Computed values

The I1 stacking fault on (0001) in AlN (P63mc) (under 3% compressive strain along the plane's normal, counting the work against that constant stress) was studied in HSE06 on r2SCAN geometries (remark: not checked against measurements), where its fault energy per unit area equals 173 mJ/m². The I2-type BSF on (0001) in hafnium (P6₃/mmc, hexagonal) (under 2% compressive biaxial strain in the plane) was studied in r2SCAN (remark: not checked against measurements), where its fault energy per unit area equals 330 mJ/m². The cubic stacking band of 4 layers on (0001) in zirconium (P6₃/mmc, hexagonal) (both faces together) was studied in LDA on r2SCAN geometries (remark: not checked against measurements), where its fault energy per unit area equals 294 mJ/m². the I2 stacking fault on (0001) in a random wurtzite Al0.833B0.167N alloy (without segregation) was studied in HSE06 on r2SCAN geometries (remark: the same calculation in r2SCAN missed its lab check), where its stacking fault energy equals 213 mJ/m². The I3 (T2) stacking fault on (0001) in CdS (P63mc) was studied in r2SCAN (remark: not checked against measurements), where its fault energy per unit area equals 12.1 mJ/m² and its unrelaxed fault energy equals 12.2 mJ/m². Within PBEsol on r2SCAN geometries, the CTB on (111) in aluminum antimonide (F4̄3m, cubic) (a rotation twin, under 3% compressive strain along the plane's normal, counting the work against that constant stress) (remark: not checked against measurements) is found to have a fault energy per unit area of 14.2 mJ/m². The intrinsic stacking fault on (111) in InAs (F-43m) was studied in PBEsol on r2SCAN geometries, where its fault energy per unit area equals 32.0 mJ/m². Within LDA on r2SCAN geometries, the coherent twin boundary through the cations on (111) in HfN (Fm-3m) (remark: not checked against measurements) is found to have a fault energy per unit area of 51.8 mJ/m². Within r2SCAN, the coherent twin boundary on (111) in Cu3Au (Pm-3m) (under 3% compressive strain along the plane's normal, counting the work against that constant stress) (remark: not checked against measurements) is found to have a fault energy per unit area of 37.8 mJ/m². Within HSE06 on r2SCAN geometries, the antiphase boundary on (110) in BeTe (F-43m) (remark: not checked against measurements) is found to have a fault energy per unit area of 1918 mJ/m². The inversion boundary (IDB* model) with (101̄0) boundary plane in gallium(III) nitride (P6₃mc, hexagonal) (under 3% compressive strain along the plane's normal, counting the work against that constant stress) was studied in LDA on r2SCAN geometries (remark: not checked against measurements), where its fault energy per unit area equals 401 mJ/m². Within LDA on r2SCAN geometries, the four-layer ABAB-stacked (hexagonal) inclusion on (111) in gallium(III) phosphide (F4̄3m, cubic) (both faces together) (remark: not checked against measurements) is found to have a fault energy per unit area of 88.2 mJ/m². Within PBEsol on r2SCAN geometries, the (111) ISF in zb-GaAs₀.₅Sb₀.₅ (random alloy) (without segregation) (remark: the same calculation in r2SCAN missed its lab check) is found to have a stacking fault energy of 43.4 mJ/m². Within r2SCAN, the (0001) intrinsic stacking fault with ...ABABCBCB... stacking in gallium(III) arsenide (P6₃mc, hexagonal) (remark: not checked against measurements) is found to have a fault energy per unit area of -28.6 mJ/m² and an unrelaxed fault energy of -27.6 mJ/m². Within PBEsol on r2SCAN geometries, the intrinsic stacking fault on (111) in Cu (Fm-3m) (under 3% compressive strain along the plane's normal, counting the work against that constant stress) (remark: not checked against measurements) is found to have a fault energy per unit area of 58.6 mJ/m². Within PBEsol on r2SCAN geometries, the intrinsic stacking fault on (111) in a random diamond-cubic Si0.75Ge0.25 alloy (without segregation) (remark: the same calculation in r2SCAN missed its lab check) is found to have a stacking fault energy of 39.8 mJ/m².